Calculated properties

formula, space group, case, functional, remark, result
vanadium on In's site in free-standing monolayer InSe, -, -, rev-vdW-DF2, -, favored charge state with the Fermi energy at the gap centre 0.00 e
Re on Mo's site beside O on Te's site in free-standing monolayer 2H-MoTe2, -, -, hybrid DFT (HSE06), -, favored charge state with the Fermi energy at the gap centre 0.00 e; highest stable charge state 1 e; lowest stable charge state -1 e
rhombohedral Sb2Te3, R-3m, "interstitial Ru, with the pure elements as reservoirs", hybrid DFT (HSE06), an unsure finite-size correction; a lower state may be missing; a hybrid suits this metal reservoir poorly; not checked against measurements, preferred defect charge q with the electron chemical potential at mid-gap 1 e
NH3 on Se's site in free-standing monolayer 2H-WSe2, -, -, dielectric-dependent range-separated hybrid r²SCAN, -, favored charge state with the Fermi energy at the gap centre 0.00 e; highest stable charge state 2 e; lowest stable charge state -1 e